Simulation summary

At the r²SCAN level, ordered Hf0.5Zr1.5Pt2AlBi (No. 5) shows a formation enthalpy of -1.03 eV atom⁻¹.
At the SevenNet-0+D3(BJ) (machine-learned potential) level, AlGaNb2O8 (Cm) shows a formation enthalpy of -2.55 eV atom⁻¹.
According to r²SCAN, Mg2TeO5 (C2/c) has a formation enthalpy of -2.12 eV atom⁻¹.
At the r2SCAN+SOC level, Rb2AgTaS4 (No. 70) (remark: doubtful: it includes the strain energy of another functional's geometry) shows a formation enthalpy of -1.25 eV atom⁻¹.
According to r2SCAN+SOC, TiPt7 (I4/mmm) (remark: doubtful: it includes the strain energy of another functional's geometry) has a formation enthalpy of -0.48 eV atom⁻¹.
According to r²SCAN, Nb6C5N (P-31m) has a formation enthalpy of -0.73 eV atom⁻¹.
At the PET-OMat-S (machine-learned potential) level, Ti2NbAl5 (No. 139) shows a formation enthalpy of -0.38 eV atom⁻¹.
At the PET-OMat-S (machine-learned potential) level, HfRuNiZn (No. 47) shows a formation enthalpy of -0.44 eV atom⁻¹.
At the HSE06 level, PdCrO4 (No. 109) (remark: doubtful: it includes the strain energy of another functional's geometry) shows a formation enthalpy of -1.05 eV atom⁻¹.
At the WC level, Rb2CaSn (No. 63) (remark: doubtful: it includes the strain energy of another functional's geometry) shows a formation enthalpy of -0.10 eV atom⁻¹.
According to r2SCAN+D3(BJ), TeP2O6Cl2 (No. 147) has a formation enthalpy of -1.69 eV atom⁻¹.
According to HSE06, Cd5ZnS5Se (No. 8) (remark: doubtful: it includes the strain energy of another functional's geometry) has a formation enthalpy of -0.80 eV atom⁻¹.